| compound | case | method | remark | Ec − ε(+/-) [eV] |
|---|---|---|---|---|
| O-site N dopant in a-InGaZnO4 | at an O site originally bonded to Ga at 1.81 Å, Zn at 2.00 Å, In at 2.10 Å | r2SCAN | a learned potential made the glass; not checked against measurements, and a related check on crystals missed; the RPA puts such levels lower in energy; one site in one model | 0.59 |